Computed values

| compound | system | method | remark | result |
|---|---|---|---|---|
| amorphous InGaZnO4 | O atom (bonded to 1 In, 1 Ga and 2 Zn; to 1 In, 1 Ga and 1 Zn without the defect; 3.58 Å from the defect) at interstitial H (charge +1; as a hydroxyl; nearest metals Zn at 2.5 Å, Zn at 2.5 Å, In at 2.6 Å, In at 2.8 Å and In at 3.1 Å) | DFT-r2SCAN | such values missed their lab check; a learned potential made the glass; includes a lasting rearrangement of the glass | quadrupole coupling C_Q of ¹⁷O -2.81 MHz; field-gradient asymmetry η 0.56 |
| amorphous multicomponent oxide with In, Ga and Zn cations in a mole ratio of 3:1:1 | O atom (bonded to 2 In and 1 Zn at 1.95 to 2.07 Å), quenched structure 4, no defects | LAK on r²SCAN geometries | such values missed their lab check; a learned potential made the glass | quadrupole coupling C_Q of ¹⁷O 4.22 MHz |
| amorphous multicomponent oxide with In, Ga and Zn cations in a mole ratio of 5:1:6 | O atom (bonded to 2 In and 2 Zn; 3.17 Å from the defect) at interstitial H (charge -1; as H on metal; nearest metals Zn at 1.7 Å, Zn at 1.7 Å, Ga at 2.8 Å, Zn at 3.0 Å and In at 3.1 Å) | HSE06 on r²SCAN geometries | such values missed their lab check; a learned potential made the glass; usually not the lowest form at this charge; the sign means little, as η is near 1 | quadrupole coupling C_Q of ¹⁷O 2.42 MHz |
| amorphous multicomponent oxide with In, Ga and Zn cations in a mole ratio of 4:1:1 | O atom (bonded to 3 In and 1 Zn at 2.01 to 2.34 Å), quenched structure 3, no defects | LAK on r²SCAN geometries | such values missed their lab check; a learned potential made the glass | quadrupole coupling C_Q of ¹⁷O 2.56 MHz |